Simulation summary

According to r2SCAN, an O atom (bonded to 3 In and 1 Zn; to 3 In without the defect; 2.90 Å from the defect) at an O vacancy (charge +2; the missing O was bonded to 3 In and 1 Ga; nearest metals Ga at 2.1 Å, In at 2.3 Å, In at 2.4 Å, In at 2.8 Å and Zn at 2.9 Å) in amorphous oxide with a metal composition of In:Ga:Zn = 3:2:1 (remark: such values missed their lab check; a learned potential made the glass; includes a lasting rearrangement of the glass) has a C_Q(¹⁷O) of -1.63 MHz and an EFG tensor asymmetry of 0.66. According to r2SCAN+rVV10, tetrakis(dimethylamido)hafnium adsorbed on a full inhibitor layer of butyltrihydroxysilane (bound by Si(nBu)(OH)3 + H* → SiC4H11O2* + H2O; 2.8 per nm²) on amorphous SiO2 with 4.1 OH per nm² (1.45 nm² cell) (remark: not checked against measurements; one patch of a glass that a learned potential made; the slab has a lower form) has a molecular ΔE_ads (negative for binding) of -1.40 eV. At the PBEsol level, a W vacancy in a stack of amorphous Al2O3 between W(110) electrodes with 6.2 more O per nm² (interface 1, electrode-side interfacial plane, coordination 2 O + 6 W, 8.8×10^13 cm^-2) (remark: one site in one model; includes a wider rearrangement of the stack; only its sign was checked against measurements) shows a ΔΦ_e, positive for increasing effective work function of 0.33 eV. According to optB88-vdW//rev-vdW-DF2, NO on Ni(111) (remark: the same calculation in rev-vdW-DF2 missed its lab check) has an adsorption energy (negative values indicate binding) of -2.60 eV and a ΔE_f (vs. NH3(g), H2O(g), H2(g)) of 1.50 eV. According to transition-state theory on HSE06-D3(BJ)//r2SCAN+rVV10, the reaction F* + aniline → NHPh* + HF on a-HfO2 surface covered with fluorine at 6.7 atoms/nm² (A = 1.19 nm², P = 10 Pa) (remark: not checked against measurements; one patch of a glass that a learned potential made; the slab has a lower form) has an E_a for desorption of the gaseous product (Arrhenius, 250 °C) of 1.00 eV and a log10 of the first-order rate constant for desorption of the gaseous product in s⁻¹ at 250 °C of 6.3. At the HSE06 ΔSCF on r2SCAN+rVV10 geometries level, a C atom (in C5H7O; bonded to 2 C, and to Si of the surface) of reacted acetylacetone (enol) (split into C5H7O (on Si) and OH (on Si)) on bare Si(100), with buckled dimers (p(2×2)) (coverage 0.85 per nm²) (remark: other products may be lower; less sure, as electrons probably drifted into a level that the hole pulls down) shows a C 1s core ionization energy (relative to the vacuum level of the surface with no adsorbate, calibrated using one experimental peak) of 289.44 eV. According to PBEsol, orthorhombic Pca2_1 ZrO2 with Al and Ge on 6.25% and 3.12% of the cation sites and compensating V_O on 1.56% of the O sites (stress-free, one Zr29Al2GeO63 SQS, monodomain, 1 = long axis, 3 = polarization direction with fluorite as the nonpolar reference) (remark: not checked against measurements; the polar phase is strongly distorted) has a d33 of -2.8 pm/V, a d31 of -4.9 pm/V, a d32 of -5.7 pm/V, a d15 of -8.7 pm/V, a d24 of 17.2 pm/V and an effective piezoelectric coefficient d33,f of a clamped film along c of -5.99 pm/V. According to ωB97M-V//r2SCAN+rVV10, the reaction WF6 → WF5* + F* at a full inhibitor layer of acetic acid (bound by AcOH + OH* → C2H3O2* + H2O; 5.4 per nm²) on amorphous Al2O3 with 7.2 OH per nm² (1.11 nm² cell) (remark: not checked against measurements; from a constrained structure, not a true saddle; one patch of a glass that a learned potential made; the reference layer relaxed to a lower form; the slab has a lower form) has an E_TS relative to the separated reactants of 1.43 eV, an activation barrier from the adsorbed state of 1.93 eV and a shift of the transition-state energy by the inhibitor, inhibited less uninhibited surface, each at its best site of 2.98 eV. At the transition-state theory with Eckart tunneling on CCSD(T)//ωB97X-D3(BJ) level, gas-phase silyl group transfer between Al(CH3)3 and SiH2Cl2 producing Al(SiHCl2)(CH3)2 and CH4 (remark: not checked against measurements) shows a log₁₀[k_∞(100 °C)/(cm³ molec⁻¹ s⁻¹)] of -32.7, a log₁₀[k_∞(200 °C)/(cm³ molec⁻¹ s⁻¹)] of -28.9, a log₁₀[k_∞(300 °C)/(cm³ molec⁻¹ s⁻¹)] of -26.3 and a log₁₀[k_∞(400 °C)/(cm³ molec⁻¹ s⁻¹)] of -24.5. According to optB88-vdW//r2SCAN+rVV10, the reaction N-H* + HfCl4 → N-HfCl3* + HCl at a full inhibitor layer of benzenethiol (bound by PhSH + NH2* → C6H5S* + NH3; 3.4 per nm²) on NH2/NH-terminated amorphous Si3N4 (4.3 NH2/nm², 4.3 NH/nm²) (1.16 nm² supercell) (remark: not checked against measurements; its edge-sharing tetrahedra may be unusually reactive; one patch of a glass that a learned potential made; the slab has a lower form) has an E_TS relative to the separated reactants of 1.18 eV, an activation barrier from the adsorbed state of 1.77 eV, a shift of the transition-state energy by the inhibitor, inhibited less uninhibited surface, each at its best site of 2.41 eV, an energy of the adsorbed products relative to the separated reactants of 1.15 eV and an overall reaction energy, separated reactants to separated products of 1.44 eV. According to harmonic transition-state theory on r2SCAN+rVV10//rev-vdW-DF2, the dissociation of adsorbed SiFI into adsorbed SiI and F on the Ni/Si-terminated NiSi(111) surface (remark: the same calculation in rev-vdW-DF2 missed its lab check on barriers) has a log10(k_rev/s⁻¹) at 300 °C, per site at unit coverages of -3.8. According to PBE0-D3(BJ), gaseous ZnMe(SiMe3) has a permanent electric dipole moment of 0.38 D, a highest occupied molecular orbital (HOMO) energy of -6.31 eV, a theoretical E_gap (HOMO-LUMO) of 5.72 eV, a zero point energy of 383.7 kJ mol⁻¹, a standard molar entropy S°_m(298 K) of 436 J/(mol K) and a harmonic wavenumber of the strongest infrared band of 865 1/cm. According to ωB97M-V//ωB97X-D3(BJ), an intermediate in the addition WOCl4(g) + BH3(g) → WH(BH2O)Cl4(g) (2S+1 = 1, both reactant-side and product-side bonds present) (remark: not checked against measurements) has an enthalpy relative to the separated reactants at 298 K of -42.4 kJ mol⁻¹. At the r2SCAN-D4//ωB97X-D3(BJ) level, gaseous CuCl(NH2) (name: amidochlorocopper) (remark: not checked against measurements; lacks the spin-orbit correction) shows a vertical IP of 9.71 eV. At the LDA level, lanthanum-doped Hf0.5Zr0.5O2, monoclinic P21/c polymorph, 12.5% cation-site substitution, 3.12% of O sites vacant as compensation (zero pressure, one Hf14Zr14La4O62 SQS) (remark: not checked against measurements) shows a mean optical dielectric constant of 5.06. At the r2SCAN+rVV10 level, polar orthorhombic Hf0.5Zr0.5O2 (space group 29) with cation-site Mg at 3.12% and compensating O vacancies on 1.56% of the O sublattice (in-plane lattice fixed to the polar phase's (111) plane at +1% biaxial strain, most stable orientation of this phase, one Zr16Hf15MgO63 special quasirandom structure) shows a cell volume normalised by the number of cation sites of 33.91 Å^3 and an average in-plane stress (positive = tensile, negative = compressive) of 3.8 GPa. According to DD-r2SCAN, nickel substituting for gallium in zincblende GaAs (μ_tot(q = -1) = 2 μB, μ_tot(q = -2) = 1 μB) has a mass-weighted lattice relaxation ΔQ between the -1 and -2 charge states of 2.30 amu^½ Å and a largest single-atom relaxation between charge states -1 and -2 of 0.12 Å. At the r2SCAN+rVV10 level, single Sb adatom on a free-standing h-BN monolayer containing a single B vacancy (where the atom settles on the sheet) shows a Sb Bader charge of 1.69 e, a m_Hirshfeld(Sb) of 0.00 μ_B, a net spin moment of 0 μ_B and a shortest Sb-N distance of 2.00 Å. According to LAK on r2SCAN geometries, a Ga atom (bonded to 5 O; 3.73 Å from the defect) at an O vacancy holding one H (charge -1; as H on metal; the missing O was bonded to 2 Ga and 2 Zn; nearest metals Ga at 1.3 Å, Zn at 1.8 Å, Zn at 2.0 Å, Zn at 3.1 Å and Ga at 3.6 Å) in amorphous In-Ga-Zn oxide (In:Ga:Zn = 1:3:6) (remark: such values missed their lab check; a learned potential made the glass; metals trap two of the electrons, and in HSE06 such forms are almost never as stable as charge +1; includes a lasting rearrangement of the glass) has a ⁷¹Ga C_Q of 8.3 MHz. According to r2SCAN, a Zn atom (bonded to 5 O at 1.94 to 2.47 Å) in amorphous oxide with a metal composition of In:Ga:Zn = 5:1:6 (defect-free quenched configuration #3) (remark: such values missed their lab check; a learned potential made the glass) has an electric quadrupole interaction constant C_Q(⁶⁷Zn) of 18.3 MHz and an EFG tensor asymmetry of 0.84. According to harmonic free energies on optB88-vdW//rev-vdW-DF2, PF3 adlayer on Si-terminated Mo5Si3(110) (surface cell area 1.01 nm²) (remark: not checked against measurements; rough, and ignores reactions) has an equilibrium adsorbate coverage at 200 °C, p(PF3) = 10 Pa of 0.0 per nm², an equilibrium adsorbate coverage at 300 °C, p(PF3) = 10 Pa of 0.0 per nm² and an equilibrium adsorbate coverage at 400 °C, p(PF3) = 10 Pa of 0.0 per nm². At the optB88-vdW//rev-vdW-DF2 level, the elementary step SiBr3I* → SiBr3* + I* on the Si-terminated (210) surface of TiSi (cell with b < c < a) (remark: the same calculation in rev-vdW-DF2 missed its lab check; it probably has a faster way to split; DFT didn't follow the whole path) shows a barrier height from the adsorbed reactant to the transition state of 0.13 eV and an E_TS − E(gas-phase reactant) of -0.94 eV. According to HSE06 on r2SCAN geometries, a Zn atom (bonded to 4 O at 1.98 to 2.09 Å) in amorphous oxide with a metal composition of In:Ga:Zn = 3:1:2 (defect-free quenched configuration #1) (remark: such values missed their lab check; a learned potential made the glass) has an electric quadrupole interaction constant C_Q(⁶⁷Zn) of 25.6 MHz. According to HSE06, an O atom (bonded to 2 Si at 1.62 to 1.64 Å with an angle of 145°; 1.1 Å into the amorphous Al2SiO5 from the interface at the N face (000-1) of GaN) in a stack of Al2SiO5 on (0001) GaN (remark: one small model of the interface) has a ground-state O partial charge from intrinsic atomic orbitals of -0.90 e. According to rev-vdW-DF2, C2H5(ads) on the mixed Mo–Si termination of tetragonal MoSi2(110) (remark: this method missed its lab check) has a formation energy relative to CH4(g) and H2(g) of 1.02 eV. According to r2SCAN+rVV10, perovskite BaTiO3 with 3 Ti replaced by Sn in a supercell of 8 formula units (one fully relaxed SQS supercell, Cm symmetry, a_pc ≤ b_pc ≤ c_pc) (remark: not checked against measurements) has a unit-cell edge length a of 4.031 Å, a unit-cell dimension b of 4.062 Å, a cell length c of 4.062 Å, a V_f.u. of 66.50 Å^3, an average cation–anion–cation bond angle between linked octahedra of 175.0 degrees and a maximum deviation of the cell angles from 90° of 0.2 degrees. At the B3LYP-D4/C-PCM with no outer waters level, MoO3Cl2(H2O)²⁻ (aq) (geometry: distorted octahedral, multiplicity: 1) shows a length of the O–H bond to the most positive H atom of 0.974 Å, a zero point energy E_ZP of 92.7 kJ mol⁻¹ and a number of atoms directly bonded to the molybdenum atom of 6. At the one-shot HSE06 on r2SCAN+rVV10 orbitals and geometries level, a vacuum-separated ZrO2 (011) slab containing 7 cation planes and constructed from the antipolar orthorhombic structure (space group Pbca) (Miller indices referred to a 10.1 × 5.3 × 5.1 Å cell, clean surface) (remark: not checked against measurements; the k-mesh can miss a band edge) shows an average ionization potential of the two surfaces of 7.42 eV, an electron affinity averaged over both surfaces of 2.05 eV and a theoretical bandgap (counting any surface states) of 5.36 eV. At the optB88-vdW//rev-vdW-DF2 level, the conversion of adsorbed Ir(CH2CHCH2)2 and adsorbed hydrogen into adsorbed Ir(CH2CHCH2) and adsorbed CH3CHCH2 on Ir(211) (remark: the same calculation in rev-vdW-DF2 missed its lab check) shows an E_a relative to separately adsorbed reactants of 1.18 eV. At the LAK on r2SCAN geometries level, an O atom (bonded to 1 In and 2 Ga; 2.90 Å from the defect) at an O vacancy holding one H (charge -1; as H on metal; the missing O was bonded to 3 In and 1 Ga; nearest metals Ga at 1.9 Å, In at 2.6 Å, In at 2.7 Å, In at 3.1 Å and Ga at 3.2 Å) in a-InGaZnO4 (low density, 5.53 g/cc) (remark: such values missed their lab check; a learned potential made the glass; metals trap two of the electrons, and in HSE06 such forms are almost never as stable as charge +1; includes a lasting rearrangement of the glass) shows a C_Q(¹⁷O) of 3.75 MHz. At the ωB97M-V/C-PCM//B3LYP-D4 with no outer waters level, the complexation of aqueous Ti(OH)4(H2O)2 by C4H4O4 to form TiO(C4H2O4)(H2O)3 plus 2 H2O (ligand, in any protonation state: maleate) (remark: not checked against measurements, and ωB97M-V/SMD's mean absolute error on binding constants is 8.1 log units) shows a log K at 25 °C of 5.0. According to r2SCAN-D4//ωB97X-D3(BJ), the reaction MoOCl(OH)(g) + e⁻ → MoO(OH)⁻(g) + Cl(g) (remark: not checked against measurements) has a 0 K thermochemical limit for the reaction of 3.59 eV.